Computed values

Calculations on WMoTe<sub>4</sub> (space group Pmma, No. 51) (-1% uniaxial strain along [001]) with rVV10 yield a longest Mo–X distance (X = first-shell neighbor) of 2.765 Å and a mean strain normal to the load axis of 0.217 %.